Calculated properties

(Ca, Zr) co-doped layered hexagonal GaN with 8.33% Ca and 8.33% Zr on the cation sites, layers held flat, Ga40Ca4Zr4N48 SQS supercell, one configuration, coherent with wurtzite (0001) at -2% biaxial strain by HSE06 on r2SCAN+rVV10 geometries (remark: this method missed its lab check) → theoretical band gap (counting any defect levels) 2.7 eV
a-InZnO (In:Zn = 1:1), In atom (neighbours O at 2.11, 2.15, 2.26 and 2.28 Å; H at 1.76 Å; nearest metal Zn at 3.00 Å; 1.76 Å from the defect) at an O vacancy with one H 4.2 Å away (charge +1; as H on metal; the missing O was bonded to 3 In and 1 Zn; the metals nearest to the vacant site are In at 2.0 Å, In at 2.3 Å, In at 2.5 Å, Zn at 2.6 Å and Zn at 2.6 Å) by r2SCAN (remark: not checked against measurements; a learned potential made the glass; without the cell's charged background, about 0.2 eV higher per unit of positive charge; with the core hole its sign may differ) → In 1s binding energy shift without final-state effects, relative to the In average in the defect-free film 0.15 eV, initial-state indium 1s core-electron binding energy minus that of the same atom without the defect 0.13 eV
a-GaZnO (Ga:Zn = 1:5), O atom (bonded to 2 Ga and 1 Zn; 3.49 Å from the defect) at interstitial H (charge -1; as H on metal; nearest metals Zn at 1.5 Å, Zn at 2.0 Å, Zn at 2.7 Å, Zn at 2.8 Å and Zn at 3.0 Å) by r2SCAN (remark: such values missed their lab check; a learned potential made the glass; usually not the lowest form at this charge) → nuclear quadrupole coupling constant C_Q of ¹⁷O 4.93 MHz, quadrupole asymmetry parameter η 0.55
gaseous ZnMe(CH2tBu), name: methyl(neopentyl)zinc by G0W0@ωB97X-D3(BJ)//ωB97X-D3(BJ) (remark: not checked against measurements) → vertical ionization energy from occupied level 2 (counted from the HOMO, degenerate levels as one) 11.0 eV, vertical ionization energy from occupied level 3 (counted from the HOMO, degenerate levels as one) 11.3 eV, vertical ionization energy from occupied level 4 (counted from the HOMO, degenerate levels as one) 11.9 eV, vertical ionization energy from occupied level 5 (counted from the HOMO, degenerate levels as one) 12.7 eV, vertical ionization energy from occupied level 6 (counted from the HOMO, degenerate levels as one) 13.0 eV, vertical ionization energy from occupied level 7 (counted from the HOMO, degenerate levels as one) 13.4 eV